DFT results

We ran r²SCAN on MgHg2Te3 [No. 156] (remark: doubtful: it includes the strain energy of another functional's geometry) and found that its formation energy from the elements is -0.49 eV/atom.